DFT results

hexagonal Ni5O8 in P63mc
functional: r2SCAN+U
G-modulus: 36 GPa
elastic modulus: 100 GPa

C40 TaSi2 in P6222, (11-22) surface
functional: r2SCAN+rVV10
surface formation energy: 2.56 J/m^2

NaAgZn4Sc2O8 in R-3m, temperature: 300
functional: Boltzmann equation in r2SCAN
average κ_L at 300 K (BTE, r2SCAN): 12.19 W/mK
κ_lat along the lowest-conductivity axis (T = 300 K, BTE, r²SCAN): 3.76 W/mK
κ_L anisotropy (max/min) at 300 K from the r²SCAN phonon BTE: 4.37
mean relative spectral width of the phonon modes at 300 K from Boltzmann transport theory at the r²SCAN level: 1.61 %
coherence fraction κ_C/(κ_P + κ_C) at 300 K from r2SCAN BTE calculations: 2.41 %

MgZnTeSe in R3m
functional: r2SCAN
electronic contribution to the dielectric constant from r2SCAN: 5.83

orthorhombic BeMg2TeSe2 in Imm2, temperature: 300
functional: r2SCAN+rVV10
lattice thermal conductivity along the most conductive direction at 300 K (BTE, r2SCAN): 20.46 W/mK
average lattice thermal conductivity κ_L at 300 K without isotope scattering (Boltzmann transport equation, r2SCAN): 18.22 W/mK
4-phonon to total scattering rate ratio for heat-carrying modes (phonon BTE, r2SCAN, 300 K): 11.1 %
phonon mean-free-path at a normalised accumulated thermal conductivity of 0.5 at 300 K (Peierls–Boltzmann equation, r²SCAN): 115.4 nm
BTE-calculated LTC along the a axis at 300 K using r2SCAN: 20.46 W/mK
lattice thermal conductivity along the b axis at 300 K (BTE, r2SCAN): 14.58 W/mK

hexagonal CoThSi in P63/mmc
functional: r2SCAN
bulk modulus K: 125 GPa

rhombohedral Al2PdAgO4 in R-3m
functional: r2SCAN
second-largest principal plasma energy ħω_p as a fraction of the largest: 1
flat-surface solar absorptance: 74 %
visible light transmittance of a film 200 nm thick: 6 %
localised surface plasmon Q factor (−ε_1/ε_2) for 555 nm light: 0.00
optical reflectance for 555 nm light: 18 %
reflectance contrast between polarisations at 555 nm: 1 points

paramelaconite (Cu4O3)
functional: r2SCAN+U
ΔE_f: -0.71 eV per atom

PtS2 in Fd-3m
functional: r2SCAN+rVV10, without spin-orbit coupling, at 300 K
electron density-of-states effective mass: 2.28 m_e
hole DOS mass: 12.76 m_e

orthorhombic AgLu2Si3 in Imm2
functional: LDA
crystallographic density D_x: 8.38 g cm⁻³
energy above the convex hull of competing phases: 51 meV per atom
total DOS at the Fermi energy: 0.31 per eV per atom

CaCd7Te16 in R-3
functional: r2SCAN+rVV10
net magnetization: 0.00 Bohr magnetons per atom

rhombohedral Si4BC4P in R3m
functional: r2SCAN
volume per atom: 10.6 Å³/atom